Calculated properties

1. initially bare TiN(100), then modified (added H: 1.4 per nm²), recoil ejection of TiH from the surface, kick along the outward normal to the group TiH as a whole, which has 5 Ti-N bonds to the surface and whose Ti lies 1.75 Å below the highest atom, 0.71 nm² cell at 0 K, one trajectory after a recoil of 8.95 eV: r2SCAN molecular dynamics magnetic moment within the TiH's atomic spheres (at 119.8 fs) 2.06 μB, magnetic moment within the TiH's atomic spheres (at 157.3 fs) 2.07 μB